DFT results

| Crystal | Space group | Case | Method | Remark | Result |
|---|---|---|---|---|---|
| V3NbMn2 | P4/mmm | - | r2SCAN | - | volume 13 Å³ per atom |
| Ca3CoC4 | C2/m | - | PBEsol | - | lowest optical phonon at the zone centre (negative if imaginary) 79.62 cm⁻¹ |
| SnCa2I6 | R-3m, No. 166 | - | r²SCAN+rVV10 | - | density 4.358 g/cm³; mean distance to the nearest neighbour 3.153 Å; lattice constant a 4.479 Å; lattice constant c 63.20 Å; mean distance from the Ca site to its 6 nearest neighbours 3.136 Å |
| InLa2O2 | I4/mmm, No. 139 | +0.8% isotropic strain within the (001) plane | PBEsol | - | volume 23 Å³ per atom |
| PbGeSi4N8 | I-4, No. 82 | under +3% shear between [100] and [001] | PBEsol | - | electron effective mass 0.40 electron masses |
| CoVBaP2 | I-4m2, No. 119 | - | HSE06 | doubtful | calculated band gap 0.0 eV |
| Pb4SSe2Te | Fmmm | - | PET-MAD-S 1.6 (machine-learned potential) | - | energy relative to the I-4m2 order -7.955 meV/atom |
| ordered In0.25Ga0.75Sb0.25As0.75 | P1, No. 1 | - | HSE06 | - | calculated smallest direct gap 0.638 eV |
| SnTl2Cl6 | Fm-3m, No. 225 | +0.75% isotropic strain within the (001) plane | PBEsol | - | density 5.084 g/cm³; mean distance to the nearest neighbour 2.673 Å; shortest distance from Cl to its first shell of neighbours 2.435 Å; longest distance from Cl to its first shell of neighbours 2.443 Å; strain normal to the (001) plane -0.789 % |
| CH5NSe2 | Pc | at 4 GPa | rVV10 | - | volume 12 Å³ per atom |
| AgPt6Sc | P4/mmm, No. 123 | - | PBEsol | - | volume 15 Å³ per atom |
| Ru3NbTaCa | I4/mmm, No. 139 | - | PBEsol+DMFT | - | largest lasting moment of a d shell in the paramagnet 0.081 μB; largest instantaneous moment of a d shell 1.698 μB; mass enhancement of the quasiparticles 1.130 |